Calculated properties

r²SCAN predicts that Cs2 O8 Sr1 Te2 in #166 has a formation energy per atom of -1.7 eV atom⁻¹.